TiN(100) (clean surface), tricarbonyl(trimethylenemethane)ruthenium adsorbed on a full inhibitor layer of pentanenitrile (bound by BuCN → C5H8N* + ½ H2; 2.8 per nm²), less one molecule per cell,, cell footprint 1.78 nm²
functional: transition-state theory on rev-vdW-DF2//r2SCAN+rVV10
remark: not checked against measurements; with estimated vibrations
Arrhenius parameter Ea of molecular desorption at 250 °C: 0.92 eV
150 °C rate constant for desorption as the intact molecule, as log10(k/s⁻¹): 8.7
250 °C rate constant for desorption as the intact molecule, as log10(k/s⁻¹): 10.8
350 °C rate constant for desorption as the intact molecule, as log10(k/s⁻¹): 12.2

bare tungsten(110), H2O adsorbed on a full inhibitor layer of ethanethiol (bound by EtSH → C2H5S* + ½ H2; 6.1 per nm²), cell footprint 1.48 nm²
functional: transition-state theory on optB88-vdW//r2SCAN+rVV10
remark: r2SCAN+rVV10 missed its lab check on layers' densities and losses
Arrhenius parameter Ea of molecular desorption at 250 °C: 0.02 eV
150 °C rate constant for desorption as the intact molecule, as log10(k/s⁻¹): 12.4
250 °C rate constant for desorption as the intact molecule, as log10(k/s⁻¹): 12.4
350 °C rate constant for desorption as the intact molecule, as log10(k/s⁻¹): 12.4
450 °C rate constant for desorption as the intact molecule, as log10(k/s⁻¹): 12.4